Computed values

r2SCAN with half a core hole run on am-InGaZnO4, O atom (of those within 4 Å) whose 1s level changes most at an O vacancy (charge +2) (remark: such values missed their lab check; a learned potential made the glass; some sites include a lasting rearrangement of the glass) finished: scatter (1σ) of the shift of the centroid of the O K-edge absorption (over 64 sites) = 0.31 eV, shift of the centroid of the O K-edge absorption (relative to the same atom without the defect, mean over the 3 sites where it's bonded to 2 Ga and 2 Zn) = -0.14 eV, shift of the centroid of the O K-edge absorption (relative to the same atom without the defect, mean over the 4 sites where it's bonded to 2 In and 1 Ga) = -0.32 eV, shift of the centroid of the O K-edge absorption (relative to the same atom without the defect, mean over the 9 sites where it's bonded to 2 In, 1 Ga and 1 Zn) = -0.08 eV, shift of the centroid of the O K-edge absorption (relative to the same atom without the defect, mean over the 6 sites where it's bonded to 3 In and 1 Ga) = -0.42 eV, shift of the centroid of the O K-edge absorption (relative to the same atom without the defect, mean over the 4 sites where it's bonded to 3 In and 1 Zn) = -0.16 eV
r2SCAN with a full core hole run on amorphous indium gallium zinc oxide with an atomic ratio of In:Ga:Zn = 1:1:2, hydroxyl's O at interstitial H (charge +1) (remark: such values missed their lab check; a learned potential made the glass; some sites include a lasting rearrangement of the glass) finished: scatter (1σ) of the shift of the centroid of the O K-edge absorption (over 16 sites) = 0.24 eV, shift of the centroid of the O K-edge absorption (relative to the same atom without the defect, mean over the 3 sites where it's bonded to 1 Ga and 1 Zn) = 0.81 eV, shift of the centroid of the O K-edge absorption (relative to the same atom without the defect, mean over the 4 sites where it's bonded to 2 In and 1 Zn) = 0.90 eV, shift of the centroid of the O K-edge absorption (relative to the same atom without the defect, mean over the 3 sites where it's bonded to 1 In and 2 Zn) = 0.86 eV